Computed values

amorphous HfO2 with 6.7 OH per nm², reaction HfCl4 → HfCl3* + Cl* at a full inhibitor layer of isopropanol (bound by iPrOH + OH* → C3H7O* + H2O; 5.0 per nm²), 1.19 nm² cell by r2SCAN+rVV10 (remark: not checked against measurements; from a constrained structure, not a true saddle; one patch of a glass that a learned potential made) => transition-state energy relative to the separated reactants 0.64 eV, E_a from the adsorbed state 1.09 eV, increase in TS energy caused by the inhibitor, relative to the uninhibited surface, each at its best site 2.91 eV